DFT results

ZrPtIn [#216]
functional: HSE06
average DOS within approximately ±0.2 eV of the Fermi level: 1.720 states/eV per atom
average Fermi velocity: 1.803 10⁵ m/s

Hf3P [#63], (0 1 0) surface plane, 5.1 Å film
functional: SOGGA
average DOS within approximately ±0.2 eV of the Fermi level: 1.306 states/eV per atom

Sc4PtNi2Au [#166], (11-20) surface plane, 9.1 Å film
functional: HSE06
average DOS within approximately ±0.2 eV of the Fermi level: 0.531 states/eV per atom

La3PdGe3 [Imm2], (010) surface, 10.8 Å film
functional: r2SCAN
average DOS within approximately ±0.2 eV of the Fermi level: 0.893 states/eV per atom

HfZr3N4 [P4/mmm]
functional: PBEsol
average DOS within approximately ±0.2 eV of the Fermi level: 0.309 states/eV per atom
Voigt–Reuss–Hill shear modulus: 165.2 GPa
VRH-averaged elastic modulus E: 412.5 GPa
stiffness matrix element C11: 481.7 GPa
stiffness matrix element C12: 217.1 GPa
stiffness matrix element C13: 116.1 GPa

WVO4 [#60], (0 1 0) surface plane, 16.6 Å film
functional: PBEsol
remark: not the ground state
average DOS within approximately ±0.2 eV of the Fermi level: 0.448 states/eV per atom
electron spin polarization in an energy window around EF: 33.27 %
largest local magnetic moment (spin contribution): 1.794 μ_B

Rh5Ge3, film, in (100) orientation,, about 14 Å thick, with Au for the outermost Rh
functional: PBEsol
average DOS within approximately ±0.2 eV of the Fermi level: 0.532 states/eV per atom

PdCu [#166], (10-10) surface plane, 9.3 Å film
functional: HISS
average DOS within approximately ±0.2 eV of the Fermi level: 0.265 states/eV per atom

Zr3MoC2N2 [#8], (0 1 0) surface plane, 8.0 Å film
functional: rev-vdW-DF2
average DOS within approximately ±0.2 eV of the Fermi level: 0.441 states/eV per atom

Sc6Sn2O, film, in (0001) orientation,, about 10 Å thick (on the ordered crystal's own axes), with Ga for the outermost Sc
functional: HSE12s
average DOS within approximately ±0.2 eV of the Fermi level: 0.517 states/eV per atom

Mn3N2 (trimanganese dinitride) [#167], (0001) surface plane, 6.8 Å film
functional: AM05
average DOS within approximately ±0.2 eV of the Fermi level: 0.601 states/eV per atom
electron spin polarization in an energy window around EF: 15.72 %
largest local magnetic moment (spin contribution): 2.763 μ_B

HfZr4CN4 [#44], (0 1 0) surface plane, 6.8 Å film
functional: HSE03
remark: doubtful
average DOS within approximately ±0.2 eV of the Fermi level: 0.194 states/eV per atom